r2SCAN ΔSCF on r2SCAN+rVV10 geometries run on HfO2(-111) (monoclinic, hydroxylated, 2.3 terminal OH nm⁻² + 2.3 bridging OH nm⁻²), surface Hf atom (bonded to 6 O, and to S of the adsorbate; 1.8 Å below the adsorbate-free surface's top heavy atom) beside intact adsorbed MeSH, coverage = 0.76/nm2 (remark: its lab check passed, but had no case like this; its calibration, in a metal, may not carry over; less sure for a transition metal in a compound) finished: Hf 4f7/2 binding energy (referenced to the vacuum level of the adsorbate-free surface, calibrated to one measured line) = 21.44 eV
r2SCAN+rVV10 run on HfO2:(Sc,Ta) in the polar Pca2₁ phase, on 6.25% and 6.25% of cation sites respectively, stress-free cell, one SQS of composition Hf28Sc2Ta2O64, uniform +P to -P reversal, polar ↔ spacer layers finished: average displacement of the anions with respect to the cations = 0.570 Å, average dynamical charge per anion along the switching path = -1.95 e
RPBE on r2SCAN geometries run on Li substituting for Ta in amorphous Ta2N, averaged over sites (remark: not checked against measurements; a learned potential made the glass; only 2 sites gave a value; sites were chosen for an easy hop of the host's atom) finished: migration barrier into a neighboring Ta vacancy = 0.29 eV, excess activation energy of vacancy-mediated hopping over Ta's own (hop barrier difference less vacancy binding) = -0.66 eV
ωB97M-V//ωB97X-D3(BJ) run on gas-phase dissociation GaMe3(NHMe2) → GaMe2(NHMe2) + CH3 (remark: not checked against measurements) finished: ΔE_diss(0 K) = 3.38 eV
ωB97M-V/C-PCM//B3LYP-D4 with no outer waters run on the aqueous equilibrium [Ba(H2O)9]²⁺ + C6H4O2²⁻ ⇌ [Ba(C6H4O2)(H2O)8] + H2O, ligand, in any protonation state: catecholate (remark: the same calculation in ωB97M-V/SMD missed its lab check) finished: log10 of the stability constant at 25 °C = 20.3
transition-state theory on rev-vdW-DF2//r2SCAN+rVV10 run on W(110) (clean surface), HfI4 adsorbed on a full inhibitor layer of butylphosphonic acid (bound by BuPO3H2 → PC4H10O3* + ½ H2; 5.4 per nm²), less one molecule per cell,, 1.48 nm² slab cell, gas phase at 10 Pa (remark: not checked against measurements; the reference layer relaxed to a lower form; with estimated vibrations) finished: log10 of the equilibrium fractional coverage by the intact molecule at 250 °C, ignoring reactions = -9.5
r2SCAN+rVV10 run on Pca2₁ Hf0.5Zr0.5O2 with 6.25% Ce on the cation sites, (111)-oriented film at -3% epitaxial strain, biaxial, one Hf15Zr15Ce2O64 special quasirandom structure, uniform switching in which polar layers become spacers and vice versa finished: V_TS per cation = 33.54 Å^3, calculated electronic band gap (at the transition state) = 2.57 eV
harmonic transition-state theory on optB88-vdW//rev-vdW-DF2 run on elementary step SiHCl* → SiH* + Cl* on the Ni-terminated (100) surface of δ-Ni2Si (axes b < a < c) (remark: the same calculation in rev-vdW-DF2 missed its lab check on barriers) finished: log10 of the forward rate constant in s⁻¹ at 200 °C = 10.0, log10 of the forward rate constant in s⁻¹ at 300 °C = 10.4, log10 of the forward rate constant in s⁻¹ at 400 °C = 10.8, log10 of the reverse rate coefficient in s⁻¹ per surface site at 300 °C, for unit coverages of the reacting species = 10.2
transition-state theory on r2SCAN+rVV10 run on bare Pt(111), reaction [C2H3O2]* + HfCl4 → Cl* + [C2H3O2]HfCl3* at a full inhibitor layer of acetic acid (bound by AcOH → C2H3O2* + ½ H2; 7.2 per nm²), 1.67 nm² cell, gas at 10 Pa (remark: not checked against measurements; an inhibitor lifts off the surface, over an unknown barrier; an unconfirmed saddle; includes a rearrangement of the surface; the product can fall back, so it assumes a further step that takes 1 s; with estimated vibrations) finished: base-10 logarithm of the per-site net rate in s⁻¹ at 150 °C, assuming no competing reactions = 4.1, base-10 logarithm of the per-site net rate in s⁻¹ at 250 °C, assuming no competing reactions = 2.2, base-10 logarithm of the per-site net rate in s⁻¹ at 350 °C, assuming no competing reactions = -0.1
r2SCAN+rVV10 run on (Al,Ce):HfO2, tetragonal P42/nmc, 6.25% Al plus 3.12% Ce cation-site substitution with compensating vacancies on 1.56% of O sites, zero stress, one Hf29Al2CeO63 special quasirandom structure (SQS) (remark: not checked against measurements; the tetragonal cell is distorted, and is tetragonal only on average) finished: calculated electronic band gap (counting any defect levels) = 2.42 eV
rev-vdW-DF2 run on bare Au(111), ordered monolayer of the carboxylic acid C5H10O2 (R-COOH → RCOO* + ½ H2, R = butyl), 4.58 molecules per nm², 1 per cell (remark: this kind of calculation missed its lab check; such changes were mostly too negative; without the herringbone reconstruction) finished: work function difference (coated minus uncoated) = -0.90 eV
transition-state theory on rev-vdW-DF2//r2SCAN+rVV10 run on Ru(0001) (clean surface), reaction Hf(NMe2)4 → Hf(NMe2)3* + NMe2* (Hf(NMe2)4 = tetrakis(dimethylamido)hafnium) at a full inhibitor layer of butylphosphonic acid (bound by BuPO3H2 → PC4H10O3* + ½ H2; 5.7 per nm²), 1.57 nm² slab cell, gas phase at 10 Pa (remark: not checked against measurements; a structure isn't fully relaxed; a surface atom is drawn up, over an unknown barrier; from a constrained structure, not a true saddle; the final products' energy is unknown; the reference layer relaxed to a lower form; with estimated vibrations) finished: base-10 logarithm of the per-site net rate in s⁻¹ at 150 °C, assuming no competing reactions = -73.9, base-10 logarithm of the per-site net rate in s⁻¹ at 250 °C, assuming no competing reactions = -61.1, base-10 logarithm of the per-site net rate in s⁻¹ at 350 °C, assuming no competing reactions = -52.3